Calculated properties

Calculations on the BiHg3SeS3Br (0001) surface (space group P6_3mc) (another cut) with r²SCAN+rVV10 (remark: may be polar) yield a γ_surf of 0.36 J/m2.
With r2SCAN, we obtain for the BaMoO3 (01-12) surface (space group R-3m) a γ_surf of 1.11 J/m2.
Calculations on the NaBaTaReO6 (311) surface (space group F-43m) with PBEsol yield a γ_surf of 1.42 J/m2.
Calculations on the (213) surface of LiCo2MoN4 (space group I-42m) with r2SCAN yield a γ_surf of 1.24 J/m2.